[r2SCAN] Sr2Mg6Ga3 in #189: resistivity times mean free path along worst axis = 32.5 ×10⁻¹⁶ Ω m²
[r2SCAN] Y5Ga3 in #130: resistivity times mean free path along worst axis = 47.0 ×10⁻¹⁶ Ω m², spin polarisation of current = -9 %
[r2SCAN+rVV10] Sr2Bi3 in Pnna: resistivity times mean free path along worst axis = 137 ×10⁻¹⁶ Ω m²
[r2SCAN+rVV10] SrRhBi2 in Immm: resistivity times mean free path along worst axis = 30.9 ×10⁻¹⁶ Ω m²
[r2SCAN] MoCr2Pd9 in P4/mmm: resistivity times mean free path along worst axis = 15.6 ×10⁻¹⁶ Ω m²
[r2SCAN+rVV10] SrZrBi in #129: resistivity times mean free path along worst axis = 726 ×10⁻¹⁶ Ω m²
[r2SCAN+rVV10] CaY2ScBi4 in #10: resistivity times mean free path along worst axis = 40.6 ×10⁻¹⁶ Ω m²
[r2SCAN] YZr2InN in P4/mmm: resistivity times mean free path along worst axis = 17.1 ×10⁻¹⁶ Ω m²